Task: estimate the TM result for CsRbLa2O4 in P-6m2.
Answer: formation energy -2.69 eV atom⁻¹

Task: estimate the rSCAN result for Cu2Pt3Ba in No. 191 (remark: doubtful: it includes the strain energy of another functional's geometry).
Answer: formation energy -0.52 eV atom⁻¹